Within HSE06 + one-dimensional multiphonon theory, a N vacancy defect complexed with P at the Si position in β-silicon nitride (P6₃/m) (on the N site with 3 Si neighbours at a mean 1.74 Å, net spin 0 μB at charge +2 and 1 μB at charge +1) (remark: one charge is never the lowest (negative U); one vibration describes it poorly; such values missed their lab check badly, and real capture can be far faster) is found to have a direct multiphonon hole capture cross-section at 300 K, charge state +1 of 1e-18 cm², a direct multiphonon hole capture cross-section at 150 K, charge state +1 of 7.8e-20 cm², a direct multiphonon hole capture cross-section at 450 K, charge state +1 of 3.1e-18 cm², a C_p (300 K, direct multiphonon capture, defect charge q = +1 before capture) of 1.2e-11 cm³/s and an E_a(σ_p) near 300 K, q = +1 before capture of 0.08 eV.
The band of the skeletal bend at Si bonded to three F and Ir (the lower in wavenumber of 2 such; 2 modes per cell) at the reacting site before the step F* + SiF3* → SiF4 (earlier: SiF4 dissociates at its bond to F) on pristine Ir(111) (1.0 nm² cell) was studied in rev-vdW-DF2 (remark: such values missed their lab check in r2SCAN+rVV10), where its harmonic vibrational frequency (intensity-weighted average) equals 298 cm^-1.
Within ωB97M-V//ωB97X-D3(BJ), the gas-phase silylation ScCp2Cl + SiH4 → Sc(SiH3)CpCl + CpH is found to have an Eckart-barrier tunneling enhancement factor at the highest saddle point at 100 °C of 1, an Eckart-barrier tunneling enhancement factor at the highest saddle point at 200 °C of 1, an Eckart-barrier tunneling enhancement factor at the highest saddle point at 300 °C of 1 and an Eckart-barrier tunneling enhancement factor at the highest saddle point at 400 °C of 1.
the reactant complex of the gas-phase protolysis AlCl2F + HF → AlClF2 + HCl (singlet) was studied in ωB97M-V//ωB97X-D3(BJ) (remark: not checked against measurements), where its H − H(separated reactants) at 298 K equals -60.5 kJ mol⁻¹.
Within harmonic transition-state theory on rev-vdW-DF2, the reaction Si2Cl6* → 2 SiCl3* on Si-terminated PtSi(011) (axes b < a < c) precovered with 15.8 Si per nm² (1.58 nm² cell) (remark: this method missed its lab check on clean surfaces' barriers; the search may have missed a lower arrangement of the layer; DFT didn't follow the whole path; may be too fast, as any rise to the separated fragments isn't counted) is found to have a base-10 logarithm of the forward reaction rate constant in s⁻¹ at 200 °C of 5.7, a base-10 logarithm of the forward reaction rate constant in s⁻¹ at 300 °C of 6.9, a base-10 logarithm of the forward reaction rate constant in s⁻¹ at 400 °C of 7.8 and a log10 of the reactive sticking probability at 300 °C of -5.3.
Within DD-r²SCAN, Mg on Hf's site next to Y on Hf's site in monoclinic HfO2 (P21/c) (in its lowest form at each charge) (remark: not checked against measurements) is found to have a defect relaxation volume for q = 0 of 7.6 Å³.
rutile GeO2 (P42/mnm) with Nb on 6.25% of the Ge sites (2.2×10²¹ cm⁻³) (periodic array of neutral dopants, at the undoped r2SCAN lattice, no spin-orbit coupling) was studied in TASK on r²SCAN geometries (remark: not checked against measurements), where its Nb d-band center (majority spin, in the conduction band) relative to the valence band maximum equals 4.45 eV, its minimum energy of the spin-majority Nb d level in the CB, measured from the valence band maximum equals 4.21 eV, its top of the Nb d level in the majority-spin channel of the conduction band above the valence band maximum equals 4.62 eV, its occupation of the majority-spin Nb d level in the conduction band equals 0.0 % and its share on Nb of the majority-spin Nb d level in the conduction band equals 76 %.
Within rev-vdW-DF2, the decomposition of surface-bound SiH₃Cl to surface-bound SiH₂Cl and H on Si-terminated MnP-type RhSi(011) (b < a < c) bearing a Cl precoverage of 8.8 per nm² (1.58 nm² cell) (remark: this method missed its lab check on clean surfaces' barriers; it binds differently on the clean surface) is found to have a coverage-induced shift of the transition-state energy from its clean-surface value, both relative to the gas phase of 0.72 eV.
Within rev-vdW-DF2, H₂ adsorbate on Ru(10-15) predosed with 3.0 tmm per square nanometre (1.35 nm² cell, tmm: trimethylenemethane) (remark: this method missed its lab check on clean surfaces; the search may have missed a lower arrangement of the layer) is found to have an E_ads (negative if bound) of -0.33 eV.
Within r2SCAN meta-GGA, C-site Si at the Si core of the basal 30° Shockley partial dislocation in silicon carbide (P6₃mc) (4H polytype, Burgers vector 1/3⟨1-100⟩, line along ⟨11-20⟩, glide plane (0001), core structure: glide set, with its core atoms paired along the line, one defect per 12.3 Å of line) is found to have a shortest interatomic distance to Si at the core in charge state 0 of 2.14 Å, a Löwdin Q(Si), core site, charge state 0 of -0.24 e, a distance r from the core center, most stable site, charge state 0 of 2.8 Å and an excess Voronoi cell volume in the defect-free core at its preferred segregation site (charge state 0) of 7.5 %.
Within r²SCAN+rVV10, the surface of amorphous InGaZnO₄, initially clean, with HF adsorbed at an areal density of 3.4 nm⁻² (1.16 nm² cell) (remark: a rebuilt layer, which a real surface needn't reach; from a provisional projection; one patch of a glass that a learned potential made) is found to have a mean ICOHP of the intact back bonds to Ga, In, Zn before the modification (surface O bonded to 1 H of the added atoms) of -4.39 eV and a mean ICOHP of the intact back bonds to Ga, In, Zn after the modification (surface O bonded to 1 H of the added atoms) of -3.41 eV.
Within r2SCAN meta-GGA, an O atom (bonded to 1 In and 2 Ga; 3.74 Å from the defect) at interstitial H (charge -1; as H on metal; nearest metals In at 1.7 Å, Ga at 1.8 Å, Ga at 2.5 Å, Zn at 3.1 Å and Ga at 3.4 Å) in amorphous InGaZnO_x (In/Ga/Zn molar ratio 1/2/1) (remark: not checked against measurements; a learned potential made the glass; usually not the lowest form at this charge; includes a lasting rearrangement of the glass; without the cell's charged background, about 0.2 eV higher per unit of positive charge; with the core hole its sign may differ) is found to have an initial-state O 1s binding energy relative to the average for oxygen in the defect-free film of -0.09 eV and a change in the atom's initial-state O 1s binding energy on introducing the defect of 0.16 eV.
Within r²SCAN+rVV10, the reaction HF(g) → F(surface) + 1/2 H2(g) on clean Au(100) surface after uptake of 8.9 F atoms/nm² (1.34 nm² cell) (remark: this method missed its lab check; a rebuilt layer, which a real surface needn't reach) is found to have an integral reaction energy at this coverage, averaged from zero coverage of 0.83 eV.
a single Nb adatom on the W(110) surface was studied in transition-state theory on PBEsol with r²SCAN+rVV10's prefactor (remark: the same calculation in r2SCAN+rVV10 missed its lab check on barriers), where its adatom hop rate per path along the easy diffusion direction at 25 °C equals 21 s⁻¹, its adatom hop rate per path along the easy diffusion direction at 100 °C equals 3200 s⁻¹, its adatom hop rate per path along the easy diffusion direction at 250 °C equals 1e+06 s⁻¹ and its adatom hop rate per path along the easy diffusion direction at 400 °C equals 2.5e+07 s⁻¹.
the clean TiN(100) surface after uptake of 5.6 S atoms/nm² (0.71 nm² cell) was studied in r²SCAN+rVV10 (remark: a rebuilt layer, which a real surface needn't reach), where its broken backbonds per supercell equals 1.
an extra Hf atom in amorphous Ru50Zr50 (relaxed from the largest voids, mean over sites) was studied in PBEsol on r²SCAN geometries (remark: not checked against measurements; a learned potential made the glass), where its solution energy relative to bulk Hf equals -0.24 eV.
Within r2SCAN meta-GGA, substitutional C on the Si site near the SiO₂/4H-SiC(1-100) interface (2.7 Å into the amorphous SiO2 from interface 1, at a site bonded to 4 O, Fermi level at the VBM of 4H-SiC, against graphite and Si) (remark: one site in one model; not checked against measurements) is found to have a ΔE_f, charge state 0 of 7.25 eV and a ΔE_f, charge state -2 of 13.01 eV.
An O atom (bonded to 2 In and 2 Ga at 1.83 to 2.30 Å) in amorphous InGaZnO_x (In/Ga/Zn molar ratio 2/3/1) (defect-free, quenched sample 6) was studied in r²SCAN with semicore states (remark: such values missed their lab check; a learned potential made the glass; the sign means little, as η is near 1), where its C_Q (e²qQ/h) of ¹⁷O equals -3.53 MHz.
the reaction MoOCl₄* + B* → MoOCl₃* + BCl* on Mo(321) precovered with 16.2 B per nm² (1.11 nm² cell) was studied in r²SCAN+rVV10//rev-vdW-DF2 (remark: the same calculation in rev-vdW-DF2 missed its lab check on clean surfaces' barriers; it may split as it lands; the surface itself rearranges; the search may have missed a lower arrangement of the layer), where its reaction barrier referenced to the separately adsorbed reactants equals 1.34 eV.
Se at the O position in baddeleyite (zirconia) (charge +1, spin 1/2, on the O site with 3 Zr at a mean 2.09 Å, about C1 symmetry, nucleus: O with 3 Zr at 2.09 to 2.20 Å, 2.58 Å from the atom with the most spin) was studied in PBEsol on HSE06 geometries (remark: this charge is never the stable one), where its Fermi contact hyperfine coupling a_iso of ¹⁷O equals -9.39 MHz, its anisotropic ¹⁷O hyperfine coupling constant b (A∥ = a + 2b) equals -7.99 MHz, its ¹⁷O quadrupolar coupling constant C_Q equals -1.08 MHz and its atomic spin population (Voronoi partitioning) equals 0.052 electrons.
Within r2SCAN meta-GGA, the rearranged defect that replaces one Si with N in palladium monosilicide (Pnma) (remark: may depend on the cell's size) is found to have a displacement of the N atom from the nearest ideal Pd lattice site of 1.22 Å.
Within r2SCAN meta-GGA, an In atom (bonded to 5 O; 3.74 Å from the defect) (the lower in coupling of 2 such) at an O vacancy holding two H (charge 0; as two H on metals; the missing O was bonded to 2 In and 1 Ga; nearest metals Ga at 1.9 Å, In at 2.0 Å, In at 2.1 Å, In at 3.4 Å and In at 3.8 Å) in In-Ga-O in the amorphous phase (In:Ga at. ratio 2:1) (remark: such values missed their lab check, which had only other elements; a learned potential made the glass; the structure isn't a minimum in HSE06; includes a lasting rearrangement of the glass) is found to have a ¹¹⁵In C_Q of -363 MHz and an asymmetry η_Q of the quadrupole coupling tensor of 0.60.
Pd randomly substituted for Ru in ruthenium aluminide (Pm-3m) (2.8 per 100 lattice sites, or 6% of the Ru sites) was studied in DFT (PBEsol), where its typical spacing from one palladium atom to the closest other palladium atom equals 4.67 Å, its typical distance d(Pd–Ru) to the closest Ru atom equals 2.94 Å, its typical distance d(Pd–Al) to the closest Al atom equals 2.61 Å, its typical spacing from one ruthenium atom to the closest other ruthenium atom equals 2.97 Å, its typical distance d(Ru–Al) to the closest Al atom equals 2.56 Å and its typical spacing from one aluminum atom to the closest other aluminum atom equals 2.94 Å.
the gas-phase dissociative electron attachment e⁻ + Se(NHMe)(NEtMe) → Se(NHMe) + NEtMe⁻ was studied in r²SCAN-D4//ωB97X-D3(BJ) (remark: not checked against measurements), where its thermodynamic threshold energy at 0 K equals 1.09 eV.